hydroxylated rutile SnO₂(110) with 4.7 terminal and 4.7 bridging OH per nm², adsorbed product of the step O-H* + WF6 → O-WF5* + HF, coverage 0.78 per nm² by r²SCAN on r²SCAN+rVV10 geometries (remark: the product may have lower forms) -> vacuum-level shift upon adsorption (vs. the adsorbate-free surface) 0.80 eV